First-principles data

gallium nitride (GaN), vacancy–manganese defect pair (VGa–MnGa), charge +2, spin 5/2, about Cs symmetry, nucleus: Ga with 4 N at 1.93 to 1.95 Å, 6.11 Å from the atom with the most spin, mean of 2 alike | PBEsol on HSE06 geometries (remark: a state with opposed spins is lower; the ground state is unsure; not a gapped ground state in this method; the isotropic part lacks core polarization) | isotropic hf interaction constant a of ⁶⁹Ga: -17.8 MHz | dipolar hyperfine coupling T(⁶⁹Ga) (A∥ = A$_{iso}$ + 2T): -0.38 MHz